Simulation summary

- bare a-HfO₂, reaction Ru(tmm)(CO)3 → Ru(tmm)(CO)2* + CO (Ru(tmm)(CO)3 = tricarbonyl(trimethylenemethane)ruthenium) at a full inhibitor layer of (dimethylamino)trimethylsilane (bound by SiMe3(NMe2) → SiC3H9* + C2H6N*; 0.8 per nm²), 1.19 nm² supercell, gas pressure 10 Pa: transition-state theory on rev-vdW-DF2//r2SCAN+rVV10 (remark: not checked against measurements; one patch of a glass that a learned potential made; with estimated vibrations) log10 of the net turnover frequency in s⁻¹ at 150 °C, neglecting competing reactions -11.9, log10 of the net turnover frequency in s⁻¹ at 250 °C, neglecting competing reactions -9.8, log10 of the net turnover frequency in s⁻¹ at 350 °C, neglecting competing reactions -8.3